{"compound": "LaMgAlSi2", "space_group": "P3m1", "method": "r²SCAN", "enthalpy of formation [eV atom⁻¹]": -0.46}
{"compound": "tetragonal Mn2CrO6", "space_group": "P42/mnm", "method": "r2SCAN+U", "enthalpy of formation [eV atom⁻¹]": -1.90}
{"compound": "cubic OsGe2 (osmium digermanide)", "space_group": "Fm-3m", "method": "GGA-PBE", "enthalpy of formation [eV atom⁻¹]": 0.21}
{"compound": "orthorhombic NaY(CO3)2 (sodium yttrium carbonate)", "space_group": "I222", "method": "r²SCAN", "enthalpy of formation [eV atom⁻¹]": -2.24}
{"compound": "monoclinic VMnB8", "space_group": "P2/m", "method": "r²SCAN", "enthalpy of formation [eV atom⁻¹]": -0.29}
{"compound": "trigonal CaU3N6", "space_group": "P-3m1", "method": "r²SCAN", "enthalpy of formation [eV atom⁻¹]": -1.57}
{"compound": "tetragonal KTl2PdCl5", "space_group": "P4/mmm", "method": "r2SCAN+rVV10", "enthalpy of formation [eV atom⁻¹]": -1.27}
{"compound": "rhombohedral MnMoCl6", "space_group": "R-3", "method": "r2SCAN+U", "enthalpy of formation [eV atom⁻¹]": -1.23}
{"compound": "trigonal SrLaZn2Sn2", "space_group": "P-3m1", "method": "r²SCAN", "enthalpy of formation [eV atom⁻¹]": -0.68}
{"compound": "monoclinic Li5Fe2N4", "space_group": "C2", "method": "r2SCAN+rVV10", "enthalpy of formation [eV atom⁻¹]": -0.46}
{"compound": "tetragonal Fe2MoO6", "space_group": "P42/mmc", "method": "GGA-PBE", "enthalpy of formation [eV atom⁻¹]": -1.45}
{"compound": "orthorhombic NaNiO2 (sodium nickelate)", "space_group": "Pmmn", "method": "r2SCAN+rVV10", "enthalpy of formation [eV atom⁻¹]": -1.44}
{"compound": "Li2TiN2", "space_group": "P-4m2", "method": "HSE", "enthalpy of formation [eV atom⁻¹]": -1.00}
{"compound": "orthorhombic Sr2GeO3Se", "space_group": "Cmc21", "method": "r2SCAN+rVV10", "enthalpy of formation [eV atom⁻¹]": -2.37}
{"compound": "tetragonal copper manganese arsenide", "space_group": "P4/nmm", "method": "r²SCAN", "enthalpy of formation [eV atom⁻¹]": -0.24}
{"compound": "InAl4As5", "space_group": "Cc", "method": "r2SCAN+rVV10", "enthalpy of formation [eV atom⁻¹]": -0.55}